* MoCrBH (space group No. 127), spin polarization neglected: r²SCAN mass per unit volume 7.72 g/cm3, cohesion energy 4.53 eV per atom, electronic DOS g(E$_{F}$) 0.542 per eV per atom
* UO2Cl (space group Cmcm): r²SCAN site magnetic moment (max.) 0.87 μ_B, magnetization 0.00 T, energy of the lowest non-ferromagnetic order relative to the ferromagnetic state -11 meV per magnetic atom
* AuAlTe$_{2}$ (space group No. 122): r2SCAN+rVV10 atomic volume 30 Å³/atom
* PbPdO$_{2}$ (space group No. 74): r2SCAN+rVV10 K$_{0}$ 101 GPa
* IrTeI (space group No. 216): HSE06 calculated band gap 1.7 eV
* Mg$_{2}$Ni$_{5}$O$_{4}$F$_{6}$ (space group No. 166): r2SCAN+U mass per unit volume 4.77 g/cm3, energy above the convex hull of competing phases 70 meV atom⁻¹
* Sr$_{2}$CuMnO$_{5}$ (space group No. 47): r2SCAN+U atomic volume 12 Å³/atom
* orthorhombic Cs2AgNbSe4 (space group Fddd, orthorhombic): r2SCAN+rVV10 K$_{0}$ 18 GPa